First-principles data

1. SiCl₃* on Si-terminated IrSi(011) (setting with b < a < c): rev-vdW-DF2 (remark: some starts fell apart, so it may be short-lived) minimum bond length from adsorbed-species silicon to surface iridium 2.28 angstrom, minimum bond length from adsorbed-species chlorine to surface silicon 2.39 angstrom, maximum Cl-Si bond length within the adsorbate 2.29 angstrom
2. SiH₂F(ads) on Ir(111): rev-vdW-DF2 minimum bond length from adsorbed-species silicon to surface iridium 2.37 angstrom, r(F–Si) within the adsorbate 1.63 angstrom, r(Si–H) within the adsorbate 1.50 angstrom